Task: estimate the r²SCAN result for an O atom (bonded to 2 In, 1 Ga and 1 Zn; 3.11 Å from the defect) at interstitial H (charge -1; as H on metal; nearest metals In at 1.7 Å, Ga at 2.9 Å, In at 2.9 Å, Ga at 3.4 Å and Ga at 3.5 Å) in InGaZnO4 in a low-density amorphous state at 5.53 g/cm³ (remark: not checked against measurements; a learned potential made the glass; usually not the lowest form at this charge; includes a lasting rearrangement of the glass; without the cell's charged background, about 0.2 eV higher per unit of positive charge; with the core hole its sign may differ).
Answer: initial-state chemical shift of the O 1s binding energy from its mean in the defect-free film 0.51 eV and initial-state contribution to the O 1s binding energy shift, referenced to the same atom with no defect present 0.06 eV